First-principles data

## rhombohedral ordered Si<sub>0.5</sub>Ge<sub>0.5</sub> [#166], (0001) surface plane, 12.8 Å film, hydrogen-capped
GGA-PBEsol results
surface formation energy with respect to the bulk and H<sub>2</sub> molecules: 0.276 J m⁻²

## 2H-SiC [P63mc], (10-10) surface, 8.0 Å film, hydrogen-capped
rSCAN results
remark: doubtful: it includes the strain energy of another functional's geometry
surface formation energy with respect to the bulk and H<sub>2</sub> molecules: -0.041 J m⁻²

## rhombohedral ordered Sn<sub>0.5</sub>Ge<sub>0.25</sub>Si<sub>0.25</sub> [#160], (11-20) surface plane, 6.4 Å film, hydrogen-capped
PET-OMat-S (machine-learned potential) results
surface formation energy with respect to the bulk and H<sub>2</sub> molecules: 0.104 J m⁻²

## GeSi3 [P3m1], (11-20) surface, 11.7 Å film, hydrogen-capped
GGA-PBE results
surface formation energy with respect to the bulk and H<sub>2</sub> molecules: 0.177 J m⁻²

## orthorhombic Si<sub>3</sub>GeSn<sub>2</sub> [#44], (100) surface plane, 6.1 Å film, hydrogen-capped
r²SCAN results
surface formation energy with respect to the bulk and H<sub>2</sub> molecules: 0.185 J m⁻²

## Ge-III, (001) surface plane, 7.2 Å film, hydrogen-capped
PET-OMat-S (machine-learned potential) results
surface formation energy with respect to the bulk and H<sub>2</sub> molecules: 0.360 J m⁻²

## orthorhombic ordered Sn<sub>0.5</sub>Si<sub>0.5</sub> [#51], (100) surface plane, 6.4 Å film, hydrogen-capped
LDA results
surface formation energy with respect to the bulk and H<sub>2</sub> molecules: 0.101 J m⁻²

## orthorhombic SnGe<sub>4</sub>Si [#44], (100) surface plane, 4.1 Å film, hydrogen-capped
GGA-PBEsol results
surface formation energy with respect to the bulk and H<sub>2</sub> molecules: 0.325 J m⁻²

## zinc blende SnC [#216], (110) surface plane, 3.6 Å film, hydrogen-capped
SevenNet-l3i5+D3(BJ) (machine-learned potential) results
surface formation energy with respect to the bulk and H<sub>2</sub> molecules: 0.061 J m⁻²

## monoclinic ordered Sn<sub>0.25</sub>Si<sub>0.75</sub> [#10], (100) surface plane, 11.4 Å film, hydrogen-capped
LDA results
remark: doubtful: it includes the strain energy of another functional's geometry
surface formation energy with respect to the bulk and H<sub>2</sub> molecules: 0.130 J m⁻²

## Si, (111) surface plane, 15.7 Å film, hydrogen-capped
LDA results
remark: doubtful: it includes the strain energy of another functional's geometry
surface formation energy with respect to the bulk and H<sub>2</sub> molecules: 0.104 J m⁻²

## trigonal ordered Ge<sub>0.75</sub>Si<sub>0.25</sub> [#156], (11-20) surface plane, 8.0 Å film, hydrogen-capped
MACE-MPA-0 (machine-learned potential) results
surface formation energy with respect to the bulk and H<sub>2</sub> molecules: 0.245 J m⁻²

## monoclinic GeSi<sub>2</sub> [#12], (001) surface plane, 13.5 Å film, hydrogen-capped
GGA-PBE results
surface formation energy with respect to the bulk and H<sub>2</sub> molecules: 0.351 J m⁻²

## tetragonal ordered Sn<sub>0.25</sub>Si<sub>0.25</sub>Ge<sub>0.5</sub> [#122], (110) surface plane, 6.3 Å film, hydrogen-capped
r²SCAN results
surface formation energy with respect to the bulk and H<sub>2</sub> molecules: 0.331 J m⁻²

## diamond (C), (110) surface plane, 3.8 Å film, hydrogen-capped
PET-MAD-S 1.6 (machine-learned potential) results
surface formation energy with respect to the bulk and H<sub>2</sub> molecules: -0.682 J m⁻²

## monoclinic SnSi<sub>2</sub>Ge<sub>3</sub> [#8], (010) surface plane, 4.0 Å film, hydrogen-capped
GGA-PBE results
remark: doubtful: it includes the strain energy of another functional's geometry
surface formation energy with respect to the bulk and H<sub>2</sub> molecules: 0.244 J m⁻²

## SnGe3 [Pmn21], (100) surface, 8.4 Å film, hydrogen-capped
GGA-PBEsol results
remark: doubtful: it includes the strain energy of another functional's geometry
surface formation energy with respect to the bulk and H<sub>2</sub> molecules: 0.342 J m⁻²

## alpha-Sn [#227], (111) surface plane, 11.5 Å film, hydrogen-capped
GGA-PBE results
surface formation energy with respect to the bulk and H<sub>2</sub> molecules: 0.381 J m⁻²

## rhombohedral ordered Si<sub>0.5</sub>Ge<sub>0.25</sub>Sn<sub>0.25</sub> [#160], (11-20) surface plane, 6.1 Å film, hydrogen-capped
LDA results
remark: doubtful: it includes the strain energy of another functional's geometry
surface formation energy with respect to the bulk and H<sub>2</sub> molecules: 0.041 J m⁻²

## rhombohedral ordered Sn<sub>0.5</sub>Ge<sub>0.5</sub> [#166], (0001) surface plane, 14.1 Å film, hydrogen-capped
GGA-PBE results
remark: doubtful: it includes the strain energy of another functional's geometry
surface formation energy with respect to the bulk and H<sub>2</sub> molecules: 0.352 J m⁻²

## trigonal Sn<sub>2</sub>SiGe<sub>3</sub> [#156], (11-20) surface plane, 6.3 Å film, hydrogen-capped
PET-MAD-S 1.6 (machine-learned potential) results
surface formation energy with respect to the bulk and H<sub>2</sub> molecules: 0.422 J m⁻²

## orthorhombic SnSi<sub>5</sub> [#44], (010) surface plane, 11.9 Å film, hydrogen-capped
GGA-PBEsol results
surface formation energy with respect to the bulk and H<sub>2</sub> molecules: 0.185 J m⁻²

## monoclinic SnGe<sub>5</sub> [#12], (110) surface plane, 7.9 Å film, hydrogen-capped
LDA results
remark: doubtful: it includes the strain energy of another functional's geometry
surface formation energy with respect to the bulk and H<sub>2</sub> molecules: 0.336 J m⁻²

## monoclinic Ge<sub>2</sub>Si [#12], (100) surface plane, 17.8 Å film, hydrogen-capped
r²SCAN results
surface formation energy with respect to the bulk and H<sub>2</sub> molecules: 0.256 J m⁻²

## SnGeSi4 [Cm], (010) surface, 6.0 Å film, hydrogen-capped
WC results
remark: doubtful: it includes the strain energy of another functional's geometry
surface formation energy with respect to the bulk and H<sub>2</sub> molecules: 0.143 J m⁻²

## orthorhombic Sn<sub>3</sub>GeSi<sub>2</sub> [#44], (010) surface plane, 8.6 Å film, hydrogen-capped
PBE+D3(BJ) results
remark: doubtful: it includes the strain energy of another functional's geometry
surface formation energy with respect to the bulk and H<sub>2</sub> molecules: 0.472 J m⁻²